Calculated properties

Q: What does DFT (r2SCAN) give for an O atom (bonded to 1 In and 2 Ga at 1.85 to 2.20 Å) in reduced-density amorphous InGaZnO4 (ρ = 4.75 g cm⁻³) (defect-free, melt-quenched sample 6) (remark: such values missed their lab check; a learned potential made the glass)?
A: The quadrupole coupling C_Q of ¹⁷O is 5.25 MHz and the field-gradient asymmetry η is 0.28.